Within HSEsol, Ti_Sb (site 2 of 3) in a sheet of BiSb3Se2Te4 (on 1 of 6 sublattice sites) is found to have a total spin magnetic moment of the cell of 0.995 Bohr magnetons and a max. atomic spin moment m_s of 0.883 Bohr magnetons.

Ni_Zn in CdZnO2 (space group P3m1) (on 1 of 9 sublattice sites) was studied in DFT-PBEsol (remark: doubtful: the moment doesn't fit the electron count, so bands are partly filled on this k-mesh), where its total spin magnetic moment of the cell equals 2.134 Bohr magnetons and its max. atomic spin moment m_s equals 1.591 Bohr magnetons.

Br_O (site 2 of 3) in SLAO (space group I4mm) (on 1 of 20 sublattice sites) was studied in DFT-PBEsol (remark: doubtful), where its total spin magnetic moment of the cell equals 0.105 Bohr magnetons and its max. atomic spin moment m_s equals 0.006 Bohr magnetons.

Within PBEsol+D3, N_O (12-fold site) in lanthana (space group C2/m) (-4.5% (11-20) epitaxial strain, dopant fraction 1/15) is found to have a total spin magnetic moment of the cell of 1 Bohr magnetons and a max. atomic spin moment m_s of 0.672 Bohr magnetons.

Within WC, Al_Ge in Ge3Si3N8 (space group P-6) (16.7% Al doping) (remark: doubtful) is found to have a total spin magnetic moment of the cell of 0.004 Bohr magnetons and a max. atomic spin moment m_s of 0.001 Bohr magnetons.

Within DFT-HSE06, Mn substituting for Ti (site 1 of 2) in Ti3CN2 (space group C2/m) (1 in 15) is found to have a total spin magnetic moment of the cell of 3.366 Bohr magnetons and a max. atomic spin moment m_s of 3.132 Bohr magnetons.

Within DFT-PBE, C substituting for N (site 7 of 8) in GeSi5N8 (space group Pm) (6.25% C) is found to have a total spin magnetic moment of the cell of 1 Bohr magnetons and a max. atomic spin moment m_s of 0.759 Bohr magnetons.

A neutral F vacancy in perovskite KMgF3 (space group Pm-3m) (40-atom cell) was studied in DFT-PBEsol, where its total spin magnetic moment of the cell equals 1 Bohr magnetons and its max. atomic spin moment m_s equals 0.020 Bohr magnetons.

Within DFT-PBEsol, O substituting for F in double perovskite Cs2AgInF6 (space group Fm-3m) (8.33% O) is found to have a total spin magnetic moment of the cell of 0.962 Bohr magnetons and a max. atomic spin moment m_s of 0.321 Bohr magnetons.

Within DFT-PBEsol, Y substituting for Hf (site 1 of 2) in Hf2ZrSnO8 (space group Pmmm) (1 in 4) (remark: doubtful) is found to have a total spin magnetic moment of the cell of 0.330 Bohr magnetons and a max. atomic spin moment m_s of 0.029 Bohr magnetons.

Within PBEsol+D3, P_O in bismuth oxyselenide (space group I4/mmm) (on 1 of 10 sublattice sites) (remark: doubtful) is found to have a total spin magnetic moment of the cell of 0.119 Bohr magnetons and a max. atomic spin moment m_s of 0.032 Bohr magnetons.

Nb_Hf in Sr2HfTiO6 (space group I4/m) (on 1 of 4 sublattice sites) was studied in DFT-PBEsol (remark: doubtful), where its total spin magnetic moment of the cell equals 0.260 Bohr magnetons and its max. atomic spin moment m_s equals 0.052 Bohr magnetons.

Within DFT-r2SCAN, v_Sn⁰ (site 1 of 2) in MgCdSn2O6 (space group R3) (40-atom supercell) is found to have a total spin magnetic moment of the cell of 4 Bohr magnetons and a max. atomic spin moment m_s of 0.572 Bohr magnetons.

Ge_Al (site 2 of 2) in ScGaAl2O6 (space group R3) (on 1 of 8 sublattice sites) was studied in DFT (LDA), where its total spin magnetic moment of the cell equals 0.971 Bohr magnetons and its max. atomic spin moment m_s equals 0.506 Bohr magnetons.

Within DFT (LDA), v_Mg⁰ (site 2 of 4) in Mg4ZnCdO6 (space group Pm) (24-atom supercell) is found to have a total spin magnetic moment of the cell of 2 Bohr magnetons and a max. atomic spin moment m_s of 0.362 Bohr magnetons.

N_O (site 2 of 10) in Ta2NbVO10 (space group Pm) (10% N doping) was studied in r²SCAN+rVV10, where its total spin magnetic moment of the cell equals 0.944 Bohr magnetons and its max. atomic spin moment m_s equals 0.537 Bohr magnetons.

Within DFT-PBE, v_In⁰ (next to 2 As and 2 P) in In4PAs2Sb (space group Pmm2) (32-atom supercell) (remark: doubtful) is found to have a total spin magnetic moment of the cell of 0.340 Bohr magnetons and a max. atomic spin moment m_s of 0.017 Bohr magnetons.

Within DFT-PBEsol, v_Na⁰ in K2NaGaP2 (space group C2/c) (24-atom supercell) (remark: doubtful) is found to have a total spin magnetic moment of the cell of 0.000 Bohr magnetons and a max. atomic spin moment m_s of 0.000 Bohr magnetons.

Within vdW-DF-cx, Al_Si in titanium orthosilicate (space group I-4) (on 1 of 4 sublattice sites) (remark: doubtful) is found to have a total spin magnetic moment of the cell of 0.170 Bohr magnetons and a max. atomic spin moment m_s of 0.018 Bohr magnetons.

Within DFT (LDA), In_Mg in wurtzite magnesium telluride (on 1 of 18 sublattice sites) (remark: doubtful) is found to have a total spin magnetic moment of the cell of 0.449 Bohr magnetons and a max. atomic spin moment m_s of 0.069 Bohr magnetons.

Within DFT-r2SCAN, Mn_Cr in alpha-chromium(III) oxide (on 1 of 16 sublattice sites) is found to have a total spin magnetic moment of the cell of 1 Bohr magnetons.

Within DFT-r2SCAN, v_As⁰ (site 1 of 4) in Ga5PAs4 (space group Cm) (30-atom supercell) (remark: doubtful) is found to have a total spin magnetic moment of the cell of 0.333 Bohr magnetons and a max. atomic spin moment m_s of 0.034 Bohr magnetons.

Within DFT (LDA), a neutral Hf vacancy in HfZrO4 (space group P-4m2) (24-atom cell) is found to have a total spin magnetic moment of the cell of 4 Bohr magnetons and a max. atomic spin moment m_s of 0.663 Bohr magnetons.

Ga_i⁰ in In3Ga2AlAs6 (space group P3m1) (36-atom supercell) was studied in DFT-r2SCAN (remark: doubtful), where its total spin magnetic moment of the cell equals 0.375 Bohr magnetons and its max. atomic spin moment m_s equals 0.026 Bohr magnetons.